Simulation summary

| Compound | Symmetry | Functional | Result |
|---|---|---|---|
| monoclinic Cs2Ag2USe4 | C2/m | r²SCAN+rVV10 | electron effective mass along b 3.1 mₑ; effective electron mass at 3° to the a* axis 26 mₑ |
| monoclinic Rb3Pb2USe6 | C2/m | r²SCAN+rVV10 | m_e* at 5° from the ab-plane normal 8.7 mₑ; electron effective mass along b 12 mₑ; effective mass of electrons at an angle of 5° to the crystallographic a axis 37 mₑ |
| rhombohedral Ca3ZnMnO6 | R-3c | r²SCAN+U | in-plane (ab) electron effective mass 4.9 mₑ; m_e*[001] 5.5 mₑ |
| post-perovskite calcium ruthenium trioxide | - | r²SCAN | m_e*[001] 0.66 mₑ; effective electron mass in the a direction 1.3 mₑ; electron effective mass along b 14 mₑ |
| ZnGa2O4 | Imma | r²SCAN | effective electron mass in the a direction 0.25 mₑ; m_e*[001] 0.26 mₑ; electron effective mass along b 0.27 mₑ |
| rhombohedral SnV3Cl8 | R-3m | r²SCAN+U+rVV10 | in-plane (ab) electron effective mass 3.0 mₑ |
| orthorhombic BaBi2Nb2O9 (BBN) | Cmc21 | r²SCAN | m_e*[001] 0.49 mₑ; electron effective mass along b 0.70 mₑ |
| monoclinic PaSbS4 | C2/m | r²SCAN+rVV10 | m_e*[001] 2.0 mₑ; electron effective mass along b 2.3 mₑ; effective electron mass along a* 37 mₑ |
| AgScS2 | P3m1 | r²SCAN | in-plane (ab) electron effective mass 0.94 mₑ; m_e*[001] 1.2 mₑ |
| Cs2ScPu3O12 | R-3m | r²SCAN | in-plane (ab) electron effective mass 5.1 mₑ; m_e*[001] 16 mₑ |
| CsPa2Cl8 | P-1 | r²SCAN+rVV10 | effective mass of electrons at an angle of 4° to the crystallographic a axis 4.7 mₑ; electron effective mass m_e* (14° off the b-axis) 37 mₑ |
| tetragonal YOAt | P4/nmm | r²SCAN+rVV10 | in-plane (ab) electron effective mass 2.3 mₑ; m_e*[001] 0.96 mₑ |
| Rb4ThO4 | C2/m | r²SCAN | electron effective mass along b 0.66 mₑ; electron effective mass along a direction 22° from [101] 0.74 mₑ; m_e* along [10−1] 0.78 mₑ |
| tetragonal Fr4FeSbCl12 | P4/mmm | r²SCAN+U+rVV10 | in-plane (ab) electron effective mass 1.5 mₑ; m_e*[001] 4.3 mₑ |
| monoclinic MnTe2S6 | C2/m | r²SCAN+rVV10 | electron effective mass along b 0.98 mₑ; electron effective mass along a direction 12° from [101] 4.9 mₑ; electron effective mass along a direction 5° from [10−1] 11 mₑ |
| triclinic Fe5(TeO3)6Cl2 | P1 | r²SCAN+U+rVV10 | effective mass of electrons at an angle of 6° to the crystallographic a axis 7.3 mₑ; effective mass of electrons (20° from the normal to the a–c plane) 29 mₑ |
| trigonal Na2LiRhH6 | P-3m1 | r²SCAN | in-plane (ab) electron effective mass 0.61 mₑ; m_e*[001] 0.52 mₑ |
| trigonal LiInSnCl6 | P-31c | r²SCAN+rVV10 | in-plane (ab) electron effective mass 1.1 mₑ; m_e*[001] 0.98 mₑ |
| monoclinic CeTe4Br6 | C2/m | r²SCAN+rVV10 | effective mass m_n* for electrons 3° away from the c axis 6.6 mₑ; effective electron mass at 3° to the a* axis 49 mₑ |
| monoclinic Ca2AlNbO6 | C2/m | r²SCAN | electron effective mass along b 0.79 mₑ; effective mass m_n* for electrons 2° away from the c axis 1.2 mₑ; effective electron mass at 2° to the a* axis 7.4 mₑ |
| rhombohedral Er7IrI12 | R-3 | r²SCAN+rVV10 | in-plane (ab) electron effective mass 4.5 mₑ; m_e*[001] 1.1 mₑ |
| monoclinic Li2BaGeTe3S | Cm | r²SCAN+rVV10 | effective mass of electrons at an angle of 16° to the crystallographic a axis 0.30 mₑ; electron effective mass along b 0.37 mₑ; m_e* at 16° from the ab-plane normal 0.40 mₑ |
| rhombohedral Na3Tl3VCl8 | R-3m | r²SCAN+U+rVV10 | in-plane (ab) electron effective mass 0.59 mₑ; m_e*[001] 0.77 mₑ |
| stannite copper iron tin sulphide | - | r²SCAN | in-plane (ab) electron effective mass 0.74 mₑ; m_e*[001] 4.1 mₑ |
| alluaudite Na2MnFe2(PO4)3 | - | r²SCAN+U | electron effective mass along b 5.6 mₑ; m_e*[001] 20 mₑ |
| triclinic Na4TcO5 | P-1 | r²SCAN | effective mass of electrons at an angle of 16° to the crystallographic a axis 5.5 mₑ; electron effective mass m_e* (5° off the b-axis) 33 mₑ |
| rhombohedral RbNiPO4 | R-3 | r²SCAN+U | in-plane (ab) electron effective mass 17 mₑ |
| trigonal Cs3NaHg2H8 | P-3m1 | r²SCAN | in-plane (ab) electron effective mass 0.33 mₑ; m_e*[001] 2.7 mₑ |
| Hg3O2(SO4) | P3121 | r²SCAN+rVV10 | in-plane (ab) electron effective mass 0.32 mₑ; m_e*[001] 0.47 mₑ |
| tetragonal BaPbBr4 | P4/mmm | r²SCAN+rVV10 | in-plane (ab) electron effective mass 0.30 mₑ; m_e*[001] 1.0 mₑ |
| C9H12N2O6 | P1 | r²SCAN+rVV10 | effective mass of electrons (19° from the normal to the a–c plane) 4.0 mₑ; effective mass of electrons at an angle of 18° to the crystallographic a axis 29 mₑ |
| monoclinic TmPaSe4 | C2/m | r²SCAN+rVV10 | electron effective mass along b 3.1 mₑ; effective mass m_n* for electrons 3° away from the c axis 11 mₑ |